With TASK, we obtain for C8H12O4 in P-1 (pressure: 8 GPa) a calculated energy gap of 3.74 eV.
Calculations on Cd4LaZn in Pmma with r²SCAN yield a calculated energy gap of 0.00 eV.